Simulation summary

crystal; case; functional; remark; result
Si₃-back-bonded C dangling bond near the polar-face interfaces of nitrided SiO2 with 4H-SiC; 0.9 Å into the 4H-SiC from interface 2, the C face, (000-1), of 4H-SiC against nitrided SiO2, total charge 0, reaction: C-H + H′2 → C-H′ + HH′; HSE06 + transition-state theory with a kT/h prefactor; "one path at one site in one model; this method missed its lab check"; "decadic logarithm of the forward rate constant in 1/s, corrected for zero-point energy, at 125 °C -17.4; decadic logarithm of the forward rate constant in 1/s, corrected for zero-point energy, at 400 °C -4.8; log10 kr (s⁻¹, ZPE-corrected, T = 125 °C) -17.4; log10 kr (s⁻¹, ZPE-corrected, T = 400 °C) -4.8"
SiO2-covered Si(110) capped with HfO2; Si dangling bond (backed by three Si, a centre of the Pb family) near the interface, 0.8 Å into the Si from interface 4, the lower (110) face of Si against SiO2, total charge 0, reaction: Si• + H2 → Si-H + H; r2SCAN+rVV10 + transition-state theory with a kT/h prefactor; "one path at one site in one model; the released atom ends up bonded, not free; the same calculation in HSE06 missed its lab check"; "decadic logarithm of the forward rate constant in 1/s, corrected for zero-point energy, at 125 °C 7.2; decadic logarithm of the forward rate constant in 1/s, corrected for zero-point energy, at 400 °C 9.8; log10 kr (s⁻¹, ZPE-corrected, T = 125 °C) 8.0; log10 kr (s⁻¹, ZPE-corrected, T = 400 °C) 10.2"
near-interface Ge dangling bond backed by three Ge, GeO2 on Ge(001); 1.5 Å into the Ge from interface 2, total charge 0, reaction: Ge• + H2O → Ge-OH + H; HSE06 + transition-state theory with a kT/h prefactor; "one path at one site in one model; more than one step, with one saddle converged; not checked against measurements"; "decadic logarithm of the forward rate constant in 1/s, corrected for zero-point energy, at 125 °C -5.0; decadic logarithm of the forward rate constant in 1/s, corrected for zero-point energy, at 400 °C 2.6"